- bare monoclinic HfO2(-111), O atom (bonded to C, and to Hf of the surface; O-C 1.27 Å, O-surface Hf 2.19 Å) of intact adsorbed Mo(CO)6, coverage 0.76 per nm²: r2SCAN ΔSCF on r2SCAN+rVV10 geometries (remark: its lab check passed, but had no case like this) oxygen 1s ionisation energy referred to the adsorbate-free surface's vacuum level after calibration against a single measured line 536.41 eV, XPS chemical shift of O 1s from the substrate component 0.93 eV, O 1s initial-state shift vs. the substrate line 0.33 eV, O 1s XPS shift due to final-state effects, measured from the substrate's own peak 0.60 eV
- amorphous SiO2 surface at a coverage of 4.1 Si-CH3 groups per nm², O atom (in C11H20O2; bonded to H and C; donating an H bond to O) of reacted 2,2,6,6-tetramethyl-3,5-heptanedione (enol) (turned into C12H23O2 (with CH3 from the slab, on Si)), surface coverage 0.34 nm⁻²: PBEsol ΔSCF on r2SCAN+rVV10 geometries (remark: its lab check passed, but had no case like this; one small patch, and a learned potential made the glass; other products may be lower) oxygen 1s ionisation energy referred to the adsorbate-free surface's vacuum level after calibration against a single measured line 537.31 eV, XPS chemical shift of O 1s from the substrate component 0.00 eV
- hydroxylated α-Al2O3(0001), with 15.3 bridging OH per nm², surface O atom (bonded to 2 Al, and to Mo of the adsorbate; level with the adsorbate-free surface's top heavy atom; one of 3 alike) beside the adsorbed product of the step O-H* + (O)2MoF4* → (O)3MoF3* + HF (earlier: MoF6 binds at O-H and loses F as HF, then the grafted group loses F as HF to another O-H), coverage 0.73 per nm²: PBEsol ΔSCF on r2SCAN+rVV10 geometries (remark: its lab check passed, but had no case like this; the product may have lower forms) oxygen 1s ionisation energy referred to the adsorbate-free surface's vacuum level after calibration against a single measured line 534.99 eV, XPS chemical shift of O 1s from the substrate component 0.65 eV
- Ru(0001)-(2×2) with 0.25 ML of O in hcp sites, surface O atom (bonded to 3 Ru, and to Ti of the adsorbate; 0.3 Å above the adsorbate-free surface's top heavy atom; one of 2 alike) beside the adsorbed product of the step Ti(NMe2)4 → Ti(NMe2)3* + NMe2*, surface coverage 0.99 nm⁻²: PBEsol ΔSCF on r2SCAN+rVV10 geometries (remark: its lab check passed, but had no case like this; the product may have lower forms) O 1s core-level binding energy relative to E_F (calibrated against one experimental peak) 530.86 eV
- Mo(110), with half a layer of O in threefold hollows (2×1), O atom (bonded to C, and to 2 Mo of the surface) of intact adsorbed EtCOOH, coverage 0.89 per nm²: PBEsol ΔSCF on r2SCAN+rVV10 geometries (remark: its lab check passed, but had no case like this) O 1s core-level binding energy relative to E_F (calibrated against one experimental peak) 532.94 eV
- hydroxyl-covered anatase TiO2(001) with a terminal OH density of 4.7 × 10¹⁴ cm⁻², surface O atom (bonded to H and Ti, and to In of the adsorbate; donating an H bond to O; level with the adsorbate-free surface's top heavy atom) beside the adsorbed product of the step O-H* + InMe3 → O-InMe2* + CH4, surface coverage 0.78 nm⁻²: r2SCAN ΔSCF on r2SCAN+rVV10 geometries (remark: its lab check passed, but had no case like this; the real surface's full reconstruction is left out; the product may have lower forms) oxygen 1s ionisation energy referred to the adsorbate-free surface's vacuum level after calibration against a single measured line 536.65 eV, XPS chemical shift of O 1s from the substrate component 1.00 eV, O 1s initial-state shift vs. the substrate line 0.08 eV, O 1s XPS shift due to final-state effects, measured from the substrate's own peak 0.92 eV